Within PBEsol, an Al-for-Hg substitution (next to 2 Se and 2 Te) in Hg₄SSe₂Te (#25) (1-in-16 replacement) is found to have a calculated HOMO-LUMO gap of 0.000 eV.

Within TM, Cu substituting for Mg in MgB4 (Pnma) (1 in 8) is found to have a calculated HOMO-LUMO gap of 0.000 eV.

Within HSE06, Pd substituting for Li in CsLi2BiBr6 (R-3) (1 in 6) is found to have a calculated HOMO-LUMO gap of 2.479 eV, a M_tot per cell of 1 μ_B and a largest on-site spin moment of 0.721 μ_B.

Within r2SCAN, a Pb-for-Bi substitution in BiLa₂SbTe₂ (#115) (1-in-4 replacement) is found to have a calculated HOMO-LUMO gap of 0.000 eV.

A Cr-for-Sn substitution in Ba₄O₁₂PbSn₃ (#229) (1-in-6 replacement) was studied in HSE06, where its calculated HOMO-LUMO gap equals 2.008 eV, its M_tot per cell equals 2 μ_B and its largest on-site spin moment equals 2.047 μ_B.

A neutral In vacancy (site 3 of 7) in In7AlN8 (P3m1) (48-atom cell) was studied in PBEsol, where its calculated HOMO-LUMO gap equals 0.000 eV.

Within DD-PBE0, the neutral Sn vacancy in CdGeO₅Sn (#15) (cell size N_atoms = 32) is found to have a calculated HOMO-LUMO gap of 0.000 eV, a M_tot per cell of 4 μ_B and a largest on-site spin moment of 0.909 μ_B.

A Te-for-Sb substitution (site 1 of 3) in ordered InP₀.₆₂₅Sb₀.₃₇₅ (#1) (1-in-6 replacement) was studied in HSE06, where its calculated HOMO-LUMO gap equals 0.000 eV.

A W-for-Si substitution in wurtzite CSi (1-in-36 replacement) was studied in HLE17, where its calculated HOMO-LUMO gap equals 1.399 eV.

Within optPBE-vdW, an Ir-for-Zn substitution (site 2 of 3) in Mo₂O₉Zn₃ (#11) (1-in-6 replacement) is found to have a calculated HOMO-LUMO gap of 0.853 eV.

Within r2SCAN+rVV10, a Mn-for-Al substitution (site 2 of 3) in Al₃Ga₄N₇ (#8) (dopant: Mn, 11.1%) is found to have a calculated HOMO-LUMO gap of 0.433 eV.

Within DD-RSH-CAM, CuO₈P₂Zn₂ (#2) is found to have a calculated HOMO-LUMO gap of 7.377 eV and a largest on-site spin moment of 0.893 μ_B.

A neutral Se vacancy in Cd2HgSeTe2 (C2) (24-atom cell) was studied in PBEsol, where its calculated HOMO-LUMO gap equals 0.000 eV.

Within HSE06, the neutral Cu vacancy in Ba₃Cu₂Mg₂Sb₄ (#164) (cell size N_atoms = 44) is found to have a calculated HOMO-LUMO gap of 0.000 eV.

A Nb-for-W substitution (next to 6 Te) in ordered WS₀.₅Te₁.₅ (#164) (dopant: Nb, 25%) was studied in HISS (remark: doubtful: a hybrid seldom loses a moment, so this one has probably kept a false state from its start), where its calculated HOMO-LUMO gap equals 0.000 eV, its M_tot per cell equals 0.125 μ_B and its largest on-site spin moment equals 0.113 μ_B.

Within HSE12s, As substituting for Se in WMoS3Se (P-3m1) (1 in 6) is found to have a calculated HOMO-LUMO gap of 0.000 eV.

Within r2SCAN+rVV10, a Te-for-Sb substitution in BaCuSb (#194) (1-in-8 replacement) is found to have a calculated HOMO-LUMO gap of 0.000 eV.

Mg₃N₃W (#63) was studied in r2SCAN+rVV10, where its calculated HOMO-LUMO gap equals 0.000 eV.

Within HSE06, a S-for-As substitution (site 1 of 4) in Al₂As₇B₃Ga₂ (#119) (dopant: S, 14.3%) is found to have a calculated HOMO-LUMO gap of 0.000 eV.

Neutral S on the Pt site (site 4 of 5) in Pt₅S₄Se₅Te (#156) (cell size N_atoms = 45) was studied in v2-sregTM, where its calculated HOMO-LUMO gap equals 0.000 eV.

Within vdW-DF2, a neutral N vacancy (site 2 of 8) in Zn3In2Ge3N8 (Pm) (32-atom cell) is found to have a calculated HOMO-LUMO gap of 0.000 eV.

Within HSE06, a Re-for-Si substitution in tetragonal S₂Si (#122) (1-in-8 replacement) is found to have a calculated HOMO-LUMO gap of 1.651 eV, a M_tot per cell of 1 μ_B and a largest on-site spin moment of 0.485 μ_B.

Within SOGGA, a Se-for-Te substitution (site 3 of 5) in Hg₃MgTe₅Zn (#8) (1-in-15 replacement) is found to have a calculated HOMO-LUMO gap of 0.000 eV.

A neutral Au vacancy in SrAuBi (P63/mmc) (24-atom cell) was studied in TPSS, where its calculated HOMO-LUMO gap equals 0.000 eV.